Simulation summary

When RuCu2Al (F-43m) is calculated with SevenNet-0 (machine-learned potential), the formation energy from the elements is -0.1 eV atom⁻¹.